[r2SCAN+rVV10] CdI2-type SnSe₂, free-standing 2D crystal, number of layers: 1: ionization potential = 6.31 eV